DFT results

Task: estimate the DFT (PBEsol) result for a thin (110)-oriented layer of Ru3PtGeSi3 (about 11 Å thick).
Answer: DOS near EF (about ±0.2 eV) 0.327 states/eV per atom

Task: estimate the vdW-DF3-opt2 result for L12 AuCu3.
Answer: DOS near EF (about ±0.2 eV) 0.266 states/eV per atom and average band velocity magnitude at EF 8.619 10⁵ m/s

Q: What does hybrid DFT (HSE06) give for Pb_In in rhombohedral InSnBr3 (#161) (1 in 6)?
A: The calculated maximum gap around the Fermi energy is 1.778 eV and the calculated HOMO-LUMO gap is 0.000 eV.

Q: What does DFT (PBEsol) give for SrHfO3 (Cmcm)?
A: The bulk modulus K is 76 GPa.

Q: What does DFT (r2SCAN) give for trigonal NiAuSnBi (#156)?
A: The ΔHf is -0.08 eV/atom.

Task: estimate the rVV10 result for monoclinic ordered AtBr2.5Cl0.5 (#8).
Answer: V/N 34.5 Å³ per atom

Task: estimate the hybrid DFT (HSE06) result for monoclinic ZnCdHgS3 (#9).
Answer: VRH shear modulus G 22.61 GPa, E_Hill 60.68 GPa, mixing enthalpy with respect to Cmc21 Cd2HgS3 and Cmc21 Zn2HgS3 1.877 meV/atom, isotropic Poisson ratio (VRH) 0.342, polycrystalline longitudinal elastic wave velocity vl 4.113 km s⁻¹ and polycrystalline shear wave velocity 2.016 km s⁻¹

Task: estimate the MACE-MPA-0 (machine-learned potential) result for O_i× in orthorhombic CsRbPdSe2 (#44) (35-atom cell, from the pure elements).
Answer: formation enthalpy -1.34 eV

Q: What does HSE06+D3 give for In3Al3S2Te4 (Cm)?
A: The V/N is 31.5 Å³ per atom.

Q: What does PBEsol+SOC give for orthorhombic PuNiC2(0 1 0) (#38) (9.0 Å film)?
A: The DOS near EF (about ±0.2 eV) is 1.663 states/eV per atom, the maximum local spin moment is 4.708 μ_B and the maximum absolute local orbital moment is 2.580 μ_B.

Q: What does AM05 give for Hg_Ag in tetragonal Cr2AgS4 (#141) (1 in 4)?
A: The DOS near EF (about ±0.4 eV) is 0.404 states/eV per atom, the spin polarization around the Fermi energy is 83.26 %, the total magnetization of the cell is 21.05 μ_B and the maximum local spin moment is 2.782 μ_B.

Task: estimate the DFT (PBEsol) result for orthorhombic FeNi2(0 0 1) (#63) (3.5 Å film).
Answer: surface energy per unit area 2.69 J/m^2

Q: What does HLE16 give for Pb_Li in orthorhombic LiScTi2O6 (#26) (1 in 4)?
A: The total magnetization of the cell is 1.001 μ_B and the maximum local spin moment is 0.230 μ_B.

Task: estimate the SevenNet-l3i5 (machine-learned potential) result for Li substituting for Cu in Ti4Cu2O (Fd-3m) (1 in 8).
Answer: substitution energy 1.51 eV

Task: estimate the r²SCAN+rVV10 result for Zn_Ni in rhombohedral BiNiF6 (#148) (1 in 4) (remark: doubtful: the cells may differ in a second way, such as a distortion that only some of them made, so their differences needn't come from the stated change).
Answer: total magnetization of the cell 2.026 μ_B and maximum local spin moment 0.870 μ_B

Q: What does BEEF-vdW give for monoclinic MnTe2S6 (#12) (remark: doubtful: so small a gap may close between the k-points)?
A: The calculated band gap is 0.09 eV.